Computed values

Compound  Case  Functional  Remark  Cu 2p3/2 binding energy (referenced to the Fermi level, calibrated to one measured line) [eV]  Cu 2p3/2 BE shift from the substrate signal [eV]
clean Cu(111)  surface Cu atom (bonded to 9 Cu, and to Si of the adsorbate; level with the adsorbate-free surface's top heavy atom) beside intact adsorbed SiF3, coverage 1.14 per nm²  PBEsol ΔSCF on r2SCAN+rVV10 geometries  its lab check passed, but had no case like this  933.23  0.42